Simulation summary

According to r2SCAN, an O vacancy (charge +2) in amorphous Ga-Zn oxide (Ga:Zn = 1:2) (remark: not checked against measurements; a learned potential made the glass; with the core hole its sign may differ; most sites include a lasting rearrangement of the glass) has a 1σ scatter of initial-state O 1s core-level binding-energy shifts over 31 sites, each averaged over the O within 4 Å of the defect, with respect to the same atoms in the defect-free structure of 0.17 eV.